Computed values

Within PET-OMat-S (machine-learned potential), a neutral vacancy on the Sc sublattice (VSc) (site 2 of 2) in AlScY2N4 in No. 160 (48-atom cell, from the pure elements) is found to have a formation energy E_f of 8.52 eV.